Simulation summary

## L21 Ni2TaAl
r2SCAN results
density: 10.34 g/cc
signed distance to the hull of all other phases (positive above): 8 meV per atom
cohesive energy per atom: 5.69 eV/atom
total DOS at the Fermi energy: 0.51 per eV per atom

## double perovskite Sr2NiUO6
r2SCAN+U results
density: 6.92 g/cc
signed distance to the hull of all other phases (positive above): 23 meV per atom